At the r2SCAN with HSE06's shift level, Ti19.8Ge7.1Nb5.5O67.6 glass (remark: a learned potential made the glass) shows a calculated Tauc gap of 4.186 eV and a refractive index at 633 nm of 2.189. According to r2SCAN with HSE06's shift, germanium-silicon-tellurium glass (19 at.% Ge, 44 at.% Si and 37 at.% Te) (remark: a learned potential made the glass; this method failed a lab check: Tauc gap, between like materials) has a calculated Tauc gap of 0.801 eV. According to r2SCAN with HSE06's shift, Si16K10.8Al8Ge5.2O59.9 glass (remark: a learned potential made the glass) has a calculated Tauc gap of 5.551 eV and a refractive index at 633 nm of 1.520. According to r2SCAN with HSE06's shift, Al25.2Mg9.3Si6.1O59.3 glass (remark: a learned potential made the glass) has a calculated Tauc gap of 5.492 eV and a refractive index at 633 nm of 1.641. According to r2SCAN with HSE06's shift, Al29.9B6.1Ca4.9O59 glass (remark: a learned potential made the glass) has a calculated Tauc gap of 5.899 eV and a refractive index at 633 nm of 1.662. According to r2SCAN with HSE06's shift, amorphous Sb37Te55Se8 (remark: a learned potential made the glass; this method failed a lab check: Tauc gap, between like materials) has a calculated Tauc gap of 0.709 eV. According to r2SCAN with HSE06's shift, silicon-selenium glass (34 at.% Si and 66 at.% Se) (remark: a learned potential made the glass; this method failed a lab check: Tauc gap, between like materials) has a calculated Tauc gap of 2.580 eV. According to r2SCAN with HSE06's shift, La22Hf8.5Zr6.2Si1.9O51.5N9.8 glass (remark: a learned potential made the glass) has a calculated Tauc gap of 3.765 eV and a refractive index at 633 nm of 2.157. At the r2SCAN with HSE06's shift level, Si28.6Al3.1Sr3.1O65.1 glass (remark: a learned potential made the glass) shows a calculated Tauc gap of 7.085 eV and a refractive index at 633 nm of 1.509. According to r2SCAN with HSE06's shift, Hf27Sr9.5O63.5 glass (remark: a learned potential made the glass) has a calculated Tauc gap of 5.479 eV and a refractive index at 633 nm of 1.993. According to r2SCAN with HSE06's shift, Hf23.6Al11.6O64.7 glass (remark: a learned potential made the glass) has a calculated Tauc gap of 5.676 eV and a refractive index at 633 nm of 1.980. At the r2SCAN with HSE06's shift level, Sn17.3Ga6.7W6.3Zn3O66.7 glass (remark: a learned potential made the glass) shows a calculated Tauc gap of 3.433 eV and a refractive index at 633 nm of 2.021.